{"compound": "bare α-Al2O3(0001)", "system": "surface Al atom (bonded to 5 O; 1.5 Å below the adsorbate-free surface's top heavy atom) beside intact adsorbed MoF6, coverage 0.73 per nm²", "method": "PBEsol ΔSCF on r2SCAN+rVV10 geometries", "remark": "its lab check passed, but had no case like this; partly dissociated, with a bond stretched by over 18%; at best metastable, as a reacted form is lower; a bond of the surface opens", "core-level Al 2p3/2 binding-energy shift (relative to the substrate's own line) [eV]": 0.23}
{"compound": "bare RuAl(110)", "system": "surface Al atom (bonded to 6 Ru and 3 Al, and to 2 C and Cr of the adsorbate; 0.1 Å below the adsorbate-free surface's top heavy atom; one of 2 alike) beside intact adsorbed Cr(CO)6, coverage 1.00 per nm²", "method": "RPBE ΔSCF on r2SCAN+rVV10 geometries", "remark": "its lab check passed, but had no case like this; at best metastable, as a reacted form is lower", "core-level Al 2p3/2 binding-energy shift (relative to the substrate's own line) [eV]": 0.69}
{"compound": "AlN(0001) with 3/4 ML of F (1 ML = one per top-layer Al atom)", "system": "surface Al atom (bonded to 3 N and 2 F; 1.7 Å below the surface's top heavy atom; one of 3 alike)", "method": "HSE06 ΔSCF on r2SCAN+rVV10 geometries", "remark": "its lab check passed, but had no case like this; the slab has an unscreened polarization field; the slab's own field lowers the top's lines by roughly 0.55 eV against the substrate's", "core-level Al 2p3/2 binding-energy shift (relative to the substrate's own line) [eV]": 1.33}
{"compound": "bare, unpassivated (110) NiAl", "system": "surface Al atom (bonded to 6 Ni and 2 Al, and to 2 F of the adsorbate; 0.2 Å above the adsorbate-free surface's top heavy atom) beside reacted XeF2 (split into Xe (with no bond to the surface) and 2 × F (on Al)), coverage 1.08 per nm²", "method": "r2SCAN ΔSCF on r2SCAN+rVV10 geometries", "remark": "its lab check passed, but had no case like this; other products may be lower", "core-level Al 2p3/2 binding-energy shift (relative to the substrate's own line) [eV]": 1.20, "initial-state part of the Al 2p3/2 shift (relative to the substrate's own line) [eV]": 1.09, "final-state (screening) part of the Al 2p3/2 shift (relative to the substrate's own line) [eV]": 0.11}
{"compound": "amorphous SiO2 with 4.1 OH per nm²", "system": "Al atom (in CH3Al; bonded to C, and to 2 O of the surface) of the adsorbed product of the step O-H* + O-AlMe2* → (O)2AlMe* + CH4 (earlier: AlMe3 monomer binds at O-H and loses Me as CH4), coverage 0.69 per nm²", "method": "HSE06 ΔSCF on r2SCAN+rVV10 geometries", "remark": "not checked against measurements; one small patch, and a learned potential made the glass; the surface is metastable, as it has a lower form; the product may have lower forms", "core-level Al 2p3/2 binding-energy shift (relative to Al bonded to 3 C in gaseous AlMe3) [eV]": 1.47}